First-principles data

[r2SCAN meta-GGA] TbInF6 (Fm-3m): volume = 19.3 A^3/atom
[HSE06 hybrid DFT] Ba2ZnAs2 (Ibam): calculated band gap = 1.17 eV
[r2SCAN meta-GGA] Ti2N2ICl (Pmmn): volume = 19.5 A^3/atom
[r2SCAN+rVV10] Sr4FeO5 (Immm): volumetric mass density = 5.14 g/cm³, energy above the convex hull of competing phases = 32 meV/atom, cohesive energy (E_coh) = 5.43 eV per atom